First-principles data

## DyPaO4 (I4_1/amd)
r2SCAN results
mass density: 9.87 g/cm3
energy relative to the most stable decomposition products: -168 meV per atom

## Li6MgPb2 (P-3m1)
r2SCAN results
mass density: 4.73 g/cm3
energy relative to the most stable decomposition products: 24 meV per atom
E_coh per atom: 2.20 eV per atom
density of states at the Fermi level: 0.18 per eV per atom

## Sm2Co3Ga9 (Cmcm)
r2SCAN results
mass density: 8.33 g/cm3
energy relative to the most stable decomposition products: 11 meV per atom
density of states at the Fermi level: 0.38 per eV per atom

## K2Ta15O32 (R-3)
r2SCAN results
mass density: 8.72 g/cm3
energy relative to the most stable decomposition products: -3 meV per atom
E_coh per atom: 7.25 eV per atom
density of states at the Fermi level: 0.18 per eV per atom